Computed values

crystal, symmetry, system, functional, remark, result
amorphous In-Zn oxide (In:Zn = 1:5), -, "Zn atom (neighbours O at 1.94, 2.02, 2.03 and 2.15 Å; nearest metal Zn at 2.84 Å; 2.38 Å from the defect) at interstitial H (charge +1; as a hydroxyl; nearest metals Zn at 2.2 Å, Zn at 2.4 Å, Zn at 2.6 Å, Zn at 2.7 Å and In at 2.8 Å)", DFT-r2SCAN, such values missed their lab check; a learned potential made the glass, ⁶⁷Zn C_Q 18.5 MHz; η (EFG) 0.42
HfO2, Pca21, "F on O's site next to a vacancy of O, charge 0, spin 1/2, on the O site with 3 Hf at a mean 2.10 Å and the O site with 4 Hf at a mean 2.18 Å, about C1 symmetry, nucleus: Hf with 6 O at 2.09 to 2.23 Å, 3.33 Å from the atom with the most spin", PBEsol on HSE06 geometries, the electron may be partly the host's own, local spin population from Voronoi analysis 0.159 electrons
α-cristobalite SiO2(101) with a single-silanol surface concentration of 4.9 × 10¹⁴ cm⁻², -, "reaction O-Zr(NMe2)3* + H2S → O-Zr(NMe2)2(SH)* + HNMe2 (co-reactant's ligand exchange; following O-H* + Zr(NMe2)4 → O-Zr(NMe2)3* + HNMe2; the grafted Zr is bonded to one O and one OH of the surface), 1.63 nm² cell", HSE06-D3(BJ)//r2SCAN+rVV10, the starting surface has a lower form, vacuum-aligned lowest empty level of the slab after reaction and purge of any gaseous product -1.23 eV
aqueous cleavage of the Hf-N bond of Hf(NH2)3-NHHf(NH2)3 (a cluster model of a nitrogen-rich nitride of Hf) by HF2⁻, -, "3 further explicit waters, etchant at 1 mol/L, a path on which the metal first binds the new group", ωB97M-V/SMD//B3LYP-D4, "this method missed its lab check; includes the metal's uptake of water; the metal may hold too few waters; forms with a further bridge, which can be much lower, were left out", "Gibbs free energy change at 25 °C from the separated reactants to transition state 4 (H-transfer step) -397.5 kJ/mol; ΔG_INT4 relative to infinitely separated reactants (bond unbroken, new group other than water bound to the metal), 25 °C -419.3 kJ/mol; relative free energy ΔG of the Hf–N bond-breaking transition state TS5 at 25 °C (separated reactants taken as zero) -385.2 kJ/mol"
pristine (10-10) surface of wurtzite ZnO, -, "ordered monolayer of the phosphonic acid C10H6F17O3P (R-PO(OH)2 → RPO3H* + H*, R = 1H,1H,2H,2H-perfluorodecyl, H* on a surface anion), 1.99 molecules per nm², 1 per cell", optB88-vdW on rev-vdW-DF2 geometries, not checked against measurements, "ΔE_rxn per molecule (vs uncoated surface + gas, negative if favourable) -4.38 eV"
gaseous Ga(SiH3)2, -, name: bis(silyl)gallium, binary-encounter-Bethe (BEB) theory on G0W0 levels//ωB97X-D3(BJ), not checked against measurements, incident electron energy at maximum ionization cross section 57 eV
"clean GaAs(110), strained by +1.5% in its plane", -, "reaction PH3(g) → PH2* + H* (dissociative adsorption; PH2 goes to the Ga atom and H to the As atom) at two bonded surface atoms (bare Ga and bare As), 1.39 nm² cell", r2SCAN+rVV10, -, q_Bader of the reacting As atom at the TS -0.61 e; q_Bader of the reacting Ga atom at the TS 0.75 e; q_Bader of the reacting P atom at the TS 0.82 e; q_Bader of the reacting H atom at the TS 0.02 e
gaseous Ru(dmae), -, name: (2-dimethylaminoethoxo)ruthenium, CCSD(T)//ωB97X-D3(BJ), "not checked against measurements; not a one-electron transition, so may not be a spectrum's first strong band", negative-ion vertical detachment energy 0.77 eV
"aqueous conversion of [Hf(C6H4NO2)(OH)3(H2O)2] (capped octahedral, singlet, ligand bound by 1 carboxyl O and 1 ring N) to [Hf(C6H4NO2)(OH)3(H2O)] (octahedral, singlet, ligand bound by 1 carboxyl O and 1 ring N)", -, "balanced by liquid water; ligand, in any protonation state: picolinate", PBE0-D3(BJ)/SMD//B3LYP-D4 with no outer waters, not checked against measurements, ΔG⦵ at 25 °C -24.9 kJ/mol
reactant complex of the gas-phase oxygen transfer Ir(EtCp)(CO) + N2O → IrO(EtCp)(CO) + N2, -, triplet, r2SCAN-D4//ωB97X-D3(BJ), not checked against measurements; strong spin-orbit coupling is left out, "H_rel (298 K, separated reactants as zero) -31.6 kJ/mol"
a Ge dangling bond (backed by two Si and one Ge) near the interface of SiO2 on relaxed Si0.75Ge0.25(001), -, "1.4 Å into the Si0.75Ge0.25 from interface 1, total charge +1, reaction: Ge-H + H in a bond of the channel → bare Ge + H2", DFT-r2SCAN, one path at one site in one model; the same calculation in HSE06 missed its lab check, "energy of the transition structure minus the summed energies of a lone neutral dangling bond, a gas-phase H2 molecule and a hole at the Si0.75Ge0.25 VB maximum 1.09 eV; EFS relative to isolated DB⁰ + H2(g) + h⁺ at the Si0.75Ge0.25 VBM 0.31 eV"
the reaction C2H6* → 2 CH3* on Al-terminated NiAl(100), -, -, rev-vdW-DF2, -, "breaking C–C bond length in the transition state 2.29 Å; imaginary frequency of the transition state (magnitude, rigid slab) 644 cm⁻¹; total net Bader charge of the adsorbed species in the TS geometry -0.43 e; ZPE correction to Ea,fwd -0.16 eV"
B2 Nb1, P6/mmm, Pt(Nb) center, PBEsol on r2SCAN geometries, not checked against measurements, dissolution energy of Pt with elemental bulk Pt and Nb as reference states 3.89 eV
Al1 N1 Ti2, P63/mmc, "B trapped at a vacancy of Ti, B next to 4 Al and 5 Ti, one Al atom moved from its own site to a site of Ti, including the vacancy's formation, B taken from α-rhombohedral B, removed Ti referred to the pure element", RPBE on rescaled r2SCAN geometries, not checked against measurements, E_sol (no ZPE) 4.05 eV
amorphous In-Ga-Zn oxide (In:Ga:Zn = 2:3:1), -, "In atom (neighbours O at 2.09, 2.14, 2.16, 2.21 and 2.47 Å; H at 1.96 Å; nearest metal Zn at 2.97 Å; 1.96 Å from the defect) at interstitial H (charge -1; as H on metal; nearest metals In at 2.0 Å, In at 2.0 Å, Ga at 2.6 Å, Zn at 3.2 Å and In at 3.3 Å)", DFT-r2SCAN, "not checked against measurements; a learned potential made the glass; usually not the lowest form at this charge; without the cell's charged background, about 0.2 eV higher per unit of positive charge; with the core hole its sign may differ", initial-state In 1s binding energy relative to the average for indium in the defect-free film -0.03 eV; initial-state In 1s core-level binding energy shift relative to the same atom in the defect-free structure -0.22 eV
amorphous In-Zn oxide (In:Zn = 2:1), -, "Zn atom (bonded to 5 O; 2.85 Å from the defect) at interstitial H (charge -1; as H on metal; nearest metals Zn at 1.9 Å, In at 2.0 Å, Zn at 2.1 Å, Zn at 2.8 Å and In at 3.3 Å)", DFT-r2SCAN, such values missed their lab check; a learned potential made the glass; usually not the lowest form at this charge, ⁶⁷Zn C_Q -23.3 MHz; η (EFG) 0.26